Task: estimate the r²SCAN+rVV10 result for tetrakis(dimethylamido)zirconium adsorbed on a full inhibitor layer of acetylacetone (enol) (bound by Hacac → C5H7O2* + ½ H2; 3.4 per nm²), less one molecule per cell, on bare TiN(100) (1.78 nm² cell).
Answer: d(H_ads–Ti_surf), shortest 2.40 Å, Zr height of the precursor above the pristine layer's top heavy atom 1.8 Å and adsorbate net charge from Bader analysis 0.02 e

Q: What does r²SCAN+rVV10 give for H2 adsorbed on a full inhibitor layer of bis(dimethylamino)dimethylsilane (bound by SiMe2(NMe2)2 + H* → SiC4H12N* + C2H7N; 2.0 per nm²) on a-TiO2 (4.1 OH/nm²) (1.46 nm² supercell) (remark: one patch of a glass that a learned potential made)?
A: The d(H_ads–Ti_surf), shortest is 3.09 Å and the adsorbate net charge from Bader analysis is 0.00 e.